DFT results

According to r²SCAN, Mg8Sc2Y (C2/m, #12) has a hyperbolic spectral bandwidth Δ(ħω) of 0.00 eV and an avg. Im ε_inter for λ from 800 to 2500 nm of 48.